Calculated properties

chromium manganese aluminum silicide CrMnAlSi3 (space group #38) by r2SCAN -> magnetic moment per atom 0.00 μB/atom
calcium vanadium oxide Ca4VO5 (space group #166) by r2SCAN -> bulk modulus K 130 GPa
InBi2 (space group C2/m) by r2SCAN+rVV10 -> ΔH_f 0.04 eV per atom
silver tungsten oxide Ag4WO5 (space group #12) by HSE06 -> magnetic moment per atom 0.00 μB/atom
cobalt hydride Co7H (space group #166), u: 6.8, double counting: fixed, kelvin: 600 by PBEsol+DMFT at 600 K with U = 6.8 eV and a fixed double counting, paramagnetic -> charge gap of the paramagnetic DMFT solution 0.0 eV, mass enhancement m*/m from DFT+DMFT 1.90, Sommerfeld parameter γ per f.u. in dynamical mean-field theory (DMFT) 79.6 mJ/(mol K²), largest long-lived local moment along one axis in paramagnetic DMFT 0.70 μB, largest DMFT instantaneous local moment m_inst along the spin quantisation axis 1.59 μB
Cu2NbO4F (space group #58) by r2SCAN -> calculated energy gap 1.29 eV
V2MoO8 (space group P21/m) by r2SCAN+rVV10 -> bulk modulus K 69 GPa
bismuth nickel manganese oxide Bi2NiMnO6 (space group #146) by r2SCAN+U -> ΔH_f -1.50 eV per atom
LiLaTc2O6 (space group R3) by r2SCAN -> ΔH_f -2.29 eV per atom
Mn2GeSe5 (space group #2) by r2SCAN+rVV10 -> average volume per atom 22.2 Å^3/atom
tungsten rhenium cobalt boride WReCo2B2 (space group #31), (001) slab, NSP calculation by r2SCAN -> surface formation energy 3.58 J/m^2
platinum copper phosphide PtCu2P2 (space group #29) by r2SCAN+rVV10 -> magnetic moment per atom 0.00 μB/atom
pyrochlore Mn2In2O7 by r2SCAN -> ΔH_f -1.95 eV per atom
Sc3B4C (space group #12) by the RPA on formation and cohesion (on r2SCAN's orbitals) -> RPA formation energy -0.78 eV per atom, RPA atomization energy per atom 5.94 eV per atom
calcium copper nickel telluride CaCuNiTe3 (space group #1) by r2SCAN -> average volume per atom 24.5 Å^3/atom
yttrium scandium aluminum oxide YScAl2O6 (space group #31) by HSE06 -> calculated direct band gap 6.81 eV
Co2P (space group Pnma), double counting: fixed, kelvin: 600 by PBEsol+DMFT at 600 K with a fixed double counting, paramagnetic -> charge gap of the paramagnetic DMFT solution 0.0 eV, mass enhancement m*/m from DFT+DMFT 1.50, Sommerfeld parameter γ per f.u. in dynamical mean-field theory (DMFT) 10.0 mJ/(mol K²), largest long-lived local moment along one axis in paramagnetic DMFT 0.30 μB, largest DMFT instantaneous local moment m_inst along the spin quantisation axis 1.41 μB
SrMoFe (space group Imma) by r2SCAN -> density ρ 6.44 g cm⁻³, energy above the lowest-energy combination of other phases 715 meV/atom, atomization energy per atom 3.31 eV per atom, total DOS at the Fermi energy 0.79 per eV per atom
hafnium chromium phosphide HfCrP (space group #62), (013) slab by r2SCAN -> workfunction 3.93 eV
LiSr2BrO6 (space group #225) by r2SCAN -> magnetic moment per atom 0.00 μB/atom
Nb4B (space group Cmcm) by r2SCAN -> density ρ 8.22 g cm⁻³, energy above the lowest-energy combination of other phases 43 meV/atom, atomization energy per atom 6.70 eV per atom, total DOS at the Fermi energy 0.68 per eV per atom
Mn2AlO5(OH) (space group Pmn21) by r2SCAN -> average volume per atom 8.3 Å^3/atom
mercury cadmium beryllium telluride HgCd2BeTe4 (space group #4) by r2SCAN+rVV10 -> magnetic moment per atom 0.00 μB/atom
barium titanium vanadium nitride Ba3Ti2VN6 (space group #129) by r2SCAN -> modulus of rigidity 45 GPa, modulus of elasticity 119 GPa
calcium aluminum nitride Ca3AlN3 (space group #123) by r2SCAN -> average volume per atom 16.2 Å^3/atom
bismuth palladium hafnium selenide Bi2PdHfSe6 (space group #2) by r2SCAN+rVV10 -> average volume per atom 27.2 Å^3/atom
titanium vanadium nitride TiVN2 (space group #227), (100) slab by r2SCAN -> workfunction 3.02 eV
gold ruthenium molybdenum oxide Au2RuMoO6 (space group #11) by r2SCAN+U -> magnetic moment per atom 0.00 μB/atom
copper nickel fluoride CuNiF7 (space group #2) by the RPA on formation and cohesion (on r2SCAN's orbitals) -> RPA formation energy -1.27 eV per atom, RPA atomization energy per atom 2.67 eV per atom
MnSb2Se5 (space group #11) by r2SCAN+rVV10 -> density ρ 5.58 g cm⁻³, energy above the lowest-energy combination of other phases 41 meV/atom, atomization energy per atom 3.22 eV per atom, total DOS at the Fermi energy 0.16 per eV per atom
lithium samarium yttrium telluride LiSm2YTe5 (space group #36) by r2SCAN+rVV10 (remark: 4f moments left out) -> magnetic moment per atom 0.00 μB/atom
TlOsO3 (space group R-3) by r2SCAN -> ΔH_f -0.99 eV per atom